First-principles data

PBE predicts that MgTiHg6 in P-6m2 has a density of states within about 0.2 eV of the Fermi level of 0.660 states/eV per atom.